First-principles data

HfCl4 adsorbed on a full inhibitor layer of isopropanol (bound by iPrOH → C3H7O* + ½ H2; 3.4 per nm²), less one molecule per cell, on bare Cu(111) slab (1.48 nm² surface unit cell) was studied in transition-state theory on rev-vdW-DF2//r2SCAN+rVV10 (remark: not checked against measurements; with estimated vibrations), where its Arrhenius activation energy of molecular desorption (250 °C) equals 0.57 eV, its log10 of the rate constant of molecular desorption in s⁻¹ (150 °C) equals 10.0, its log10 of the rate constant of molecular desorption in s⁻¹ (250 °C) equals 11.3 and its log10 of the rate constant of molecular desorption in s⁻¹ (350 °C) equals 12.2.
The reaction Hf(NMe2)4 → HfC8H24N4(H)* (in which its N bonds to the surface's H, with what it took from the surface in brackets; Hf(NMe2)4 = tetrakis(dimethylamido)hafnium) on Ru(0001), with a full layer of H in fcc hollows (1.01 nm² cell, gas at 10 Pa) was studied in transition-state theory on r2SCAN+rVV10 (remark: this method missed its lab check on sticking probabilities; another reaction may be faster; the product can fall back, so it assumes a further step that takes 1 s), where its log10 of the net rate per site in s⁻¹, ignoring competing reactions (150 °C) equals -1.1, its log10 of the net rate per site in s⁻¹, ignoring competing reactions (250 °C) equals -4.2, its log10 of the net rate per site in s⁻¹, ignoring competing reactions (350 °C) equals -6.2 and its log10 of the net rate per site in s⁻¹, ignoring competing reactions (450 °C) equals -7.6.
Within r2SCAN+rVV10, the reaction Ru(dmbd)(CO)2* + H2 → Ru(dmbd)(CO)(H2)* + CO on HfO2 (amorphous, 6.7 OH/nm²) with the adsorbate from Ru(dmbd)(CO)3 → Ru(dmbd)(CO)2* + CO (1.19 nm² surface unit cell) (remark: one patch of a glass that a learned potential made; the precursor's own reaction is doubtful) is found to have a Ru-H distance at the transition state (a bond that the reaction forms) of 2.39 Å, a Ru-C distance at the transition state (a bond that the reaction breaks) of 2.78 Å and a lower bound on the transition state's imaginary frequency of 213 cm-1.
The reaction O-H* + TiBr4 → O-TiBr3* + HBr at a full inhibitor layer of (dimethylamino)trimethylsilane (bound by SiMe3(NMe2) + H* → SiC3H9* + C2H7N; 2.8 per nm²) on amorphous SiO2 with 4.1 OH per 100 Å² of surface (supercell area 1.45 nm², p_gas = 10 Pa) was studied in transition-state theory on r2SCAN+rVV10 (remark: not checked against measurements; one patch of a glass that a learned potential made; the slab has a lower form; with estimated vibrations), where its log10 of the prefactor of the reaction from the adsorbed state in s⁻¹ (400 °C) equals 12.1 and its log10 of the rate constant of the reaction from the adsorbed state in s⁻¹ (400 °C) equals -2.9.
Within r2SCAN+rVV10, the reaction [C5H8N]* + Ru(tmm)(CO)3 → [C5H8N]Ru(tmm)(CO)2* + CO (Ru(tmm)(CO)3 = tricarbonyl(trimethylenemethane)ruthenium) at a full inhibitor layer of pentanenitrile (bound by BuCN → C5H8N* + ½ H2; 2.8 per nm²), less one molecule per cell, on clean TiN (100) facet (1.78 nm² surface unit cell) (remark: not checked against measurements; a higher saddle may lie on the way; an unconfirmed saddle) is found to have a transition-state energy (relative to the separated reactants) of 1.01 eV and an activation barrier (from the adsorbed state) of 2.41 eV.
The reaction N-H* + Hf(MeCp)2Me(OMe) → N-Hf(MeCp)2Me* + MeOH (Hf(MeCp)2Me(OMe) = methoxo(methyl)bis(methylcyclopentadienyl)hafnium) on F/NH-terminated amorphous Si3N4 (4.3 F nm⁻², 4.3 NH nm⁻²) (supercell area 1.16 nm², p_gas = 10 Pa) was studied in transition-state theory on HSE06-D3(BJ)//r2SCAN+rVV10 (remark: r2SCAN+rVV10 missed its lab check on sticking probabilities; its edge-sharing tetrahedra may be unusually reactive; one patch of a glass that a learned potential made; the slab has a lower form; with estimated vibrations), where its log10 of the net rate per site in s⁻¹, ignoring competing reactions (150 °C) equals -4.0, its log10 of the net rate per site in s⁻¹, ignoring competing reactions (250 °C) equals -4.0, its log10 of the net rate per site in s⁻¹, ignoring competing reactions (350 °C) equals -3.9 and its log10 of the net rate per site in s⁻¹, ignoring competing reactions (450 °C) equals -3.9.
MoCl5 adsorbed on a full inhibitor layer of pinacolborane (bound by HBpin + H* → BC6H12O2* + H2; 2.7 per nm²) on amorphous Al2O3 with 7.2 OH per nm² (1.11 nm² cell) was studied in r2SCAN+rVV10 (remark: one patch of a glass that a learned potential made; the slab has a lower form), where its shortest distance from the molecule's Cl to an inhibitor's H equals 2.88 Å, its height of the precursor's Mo above the undisturbed layer's top heavy atom equals 0.5 Å and its net Bader charge of the adsorbed molecule equals -0.01 e.
Within transition-state theory on r2SCAN+rVV10, the reaction Ru(tmm)(CO)3 → Ru(tmm)(CO)2* + CO (Ru(tmm)(CO)3 = tricarbonyl(trimethylenemethane)ruthenium) at a full inhibitor layer of (dimethylamino)trimethylsilane (bound by SiMe3(NMe2) + H* → SiC3H9* + C2H7N; 2.8 per nm²), less one molecule per cell, on wurtzite-type CoO(0001) surface with a bridging OH coverage of 5.7 nm⁻² (model of the native oxide of Co) (supercell area 1.40 nm², p_gas = 10 Pa) (remark: not checked against measurements; with estimated vibrations) is found to have a log10 of the net rate per site in s⁻¹, ignoring competing reactions (150 °C) of -13.3, a log10 of the net rate per site in s⁻¹, ignoring competing reactions (250 °C) of -10.9 and a log10 of the net rate per site in s⁻¹, ignoring competing reactions (350 °C) of -9.2.
The reaction O-H* + Hf(NMe2)4 → O-Hf(NMe2)3* + HNMe2 (Hf(NMe2)4 = tetrakis(dimethylamido)hafnium) at a full inhibitor layer of aniline (bound by aniline + OH* → C6H6N* + H2O; 4.9 per nm²) on hydroxylated wurtzite ZnO(0001), with 5.6 bridging OH per nm² (1.44 nm² cell, gas at 10 Pa) was studied in transition-state theory on HSE06-D3(BJ)//r2SCAN+rVV10 (remark: not checked against measurements; from a constrained structure, not a true saddle; its electronic state is in doubt; the polar slab has an unscreened field; with estimated vibrations), where its Arrhenius activation energy of the reaction from the adsorbed state (250 °C) equals 7.12 eV, its log10 of the rate constant of the reaction from the adsorbed state in s⁻¹ (250 °C) equals -61.0 and its log10 of the reaction probability per collision (250 °C) equals -74.3.
MoCl5 adsorbed on a full inhibitor layer of 1-hexene (bound by BuCHCH2 → BuCHCH2*; 3.3 per nm²), less one molecule per cell, on bare Mo(110) (1.54 nm² cell) was studied in transition-state theory on rev-vdW-DF2//r2SCAN+rVV10 (remark: not checked against measurements; the inhibitors move aside, over an unknown barrier; with estimated vibrations), where its Arrhenius activation energy of molecular desorption (400 °C) equals 5.84 eV, its log10 of the rate constant of molecular desorption in s⁻¹ (250 °C) equals -38.2, its log10 of the rate constant of molecular desorption in s⁻¹ (400 °C) equals -25.6 and its log10 of the rate constant of molecular desorption in s⁻¹ (550 °C) equals -17.7.
The reaction RuH(PhEt)* + H2 → RuH2(PhEt·H)* on Si(100)-(2×1), with one H on each dimer atom, carrying the product of Ru(PhEt)(Et-chd) → Ru(PhEt)* + Et-chd (supercell area 1.18 nm², p_gas = 10 Pa) was studied in transition-state theory on HSE06-D3(BJ)//r2SCAN+rVV10 (remark: not checked against measurements; a lower path may exist; the precursor's own reaction is doubtful; with estimated vibrations), where its log10 of the rate constant of the reaction from the adsorbed state in s⁻¹ (250 °C) equals 0.0.
The reaction MoCl5 → MoCl4* + Cl* at a full inhibitor layer of acetic acid (bound by AcOH + OH* → C2H3O2* + H2O; 4.1 per nm²) on amorphous MoO3 with an OH density of 4.1 nm⁻², as a model of native Mo oxide (supercell area 1.46 nm², p_gas = 10 Pa) was studied in transition-state theory on rev-vdW-DF2//r2SCAN+rVV10 (remark: not checked against measurements; a product has no bond to the surface, and might desorb; a structure isn't fully relaxed; from a constrained structure, not a true saddle; may be too low, as electrons probably enter the slab's coarsely sampled conduction band; one patch of a glass that a learned potential made; the product can fall back, so it assumes a further step that takes 1 s; the reference layer relaxed to a lower form; the top may be a constrained point on the way into the layer; with estimated vibrations), where its log10 of the net rate per site in s⁻¹, ignoring competing reactions (250 °C) equals -1.1, its log10 of the net rate per site in s⁻¹, ignoring competing reactions (400 °C) equals -3.9 and its log10 of the net rate per site in s⁻¹, ignoring competing reactions (550 °C) equals -5.6.